DFT results

Formula, Space group, Functional, N(EF) with SOC [per eV per atom]
Sc2IrCuIn4, Amm2, r²SCAN, 0.39